Simulation summary

* hexagonal scandium zirconium selenide ScZrSe2 (#187): DFT-PBEsol elastic shear modulus 72 GPa, modulus of elasticity 177 GPa
* GdMnCu4 (F-43m): DFT (r2SCAN) elastic shear modulus 44 GPa, modulus of elasticity 117 GPa
* hexagonal MgAl5 intermetallic (#194): DFT (r2SCAN) elastic shear modulus 39 GPa, modulus of elasticity 101 GPa
* orthorhombic lanthanum nickel oxide La2NiO4 (#71): r²SCAN+U elastic shear modulus 63 GPa, modulus of elasticity 165 GPa
* hexagonal GeSb2Te (#186): r²SCAN+rVV10 elastic shear modulus 20 GPa, modulus of elasticity 49 GPa
* LaBi3Ge3Se3S9 (Cc): DFT (r2SCAN) elastic shear modulus 20 GPa, modulus of elasticity 49 GPa
* rhombohedral iron ruthenium sulfide Fe3RuS8 (#148): r²SCAN+rVV10 elastic shear modulus 142 GPa, modulus of elasticity 332 GPa
* tetragonal Ba2Pd intermetallic (#141): DFT (r2SCAN) elastic shear modulus 9 GPa, modulus of elasticity 23 GPa
* tetragonal Cu2ZnGe5P8 (#81): r²SCAN+rVV10 elastic shear modulus 58 GPa, modulus of elasticity 144 GPa
* TiPoTe (P3m1): r²SCAN+rVV10 elastic shear modulus 18 GPa, modulus of elasticity 46 GPa
* monoclinic NdAsSe (#11): r²SCAN+rVV10 elastic shear modulus 45 GPa, modulus of elasticity 112 GPa
* monoclinic Ba2MgSb2O8 (#12): DFT (r2SCAN) elastic shear modulus 35 GPa, modulus of elasticity 95 GPa